Calculations on Y substituting for Zr (site 2 of 2) in D024 ZrPt3 (space group P63/mmc) (1 in 8) with WC yield a density of states within about 0.4 eV of the Fermi level of 0.338 states/eV per atom.
With DFT (LDA), we obtain for Vac_{Al}⁰ in hexagonal BaAlGe (space group P-6m2) (24-atom cell, chemical potentials of the pure elements) (remark: doubtful: it includes the strain energy of another functional's geometry) a formation energy of 1.18 eV.
With DFT-r2SCAN, we obtain for Au_{Sc}⁰ in hexagonal MgScAu2Si2 (space group P-6m2) (24-site supercell) a density of states within about 0.4 eV of the Fermi level of 0.277 states/eV per atom.
With DFT-PBEsol, we obtain for Fe_{Mo} in orthorhombic Mo4MnB2Si (space group Fmmm) (site fraction 1/16) (remark: not the ground state) a density of states within about 0.4 eV of the Fermi level of 0.660 states/eV per atom, a spin polarisation near the Fermi level of 9.87 %, a net spin moment of the cell of 9.593 μB and a largest spin moment on one atom of 1.831 μB.
Calculations on La_{Y} (13-fold site) in tetragonal MgY2 (space group P4/mmm) (site fraction 1/16) with DFT-PBEsol yield a density of states within about 0.4 eV of the Fermi level of 1.220 states/eV per atom.
Calculations on Cd_{Sb} in tetragonal Sn4SbAs2 (space group I-42m) (site fraction 1/5) with DFT (LDA) yield a substitution energy of -0.12 eV.
With DFT-PBEsol, we obtain for tetragonal Ba4MgIn (space group P4/mmm) a calculated band gap of 0.00 eV.
With DFT-HSE06, we obtain for Ag_{Zn} in rhombohedral Sc4CoZnGa2 (space group R-3m) (site fraction 1/4) a density of states within about 0.4 eV of the Fermi level of 0.370 states/eV per atom, a spin polarisation near the Fermi level of -5.74 %, a net spin moment of the cell of 3.417 μB and a largest spin moment on one atom of 1.902 μB.
Calculations on monoclinic MgCd2S2Te (space group Cm) with PBE0-1/3 yield a volume of 27.4 Å³/atom.
With DFT (LDA), we obtain for Vac_{La}⁰ in hexagonal LaNiGe (space group P6_3/mmc) (24-site supercell) a density of states within about 0.4 eV of the Fermi level of 0.924 states/eV per atom.
Calculations on Br_{O} (next to 1 Sn) in Ruddlesden-Popper barium orthostannate (site fraction 1/20) with DFT-PBEsol yield a calculated widest gap near the Fermi level of 2.231 eV and a calculated gap between filled and empty levels of 0.000 eV.
Calculations on As_{Au} in bcc gold (site fraction 1/32) with DFT-PBEsol yield a substitution energy of 0.65 eV.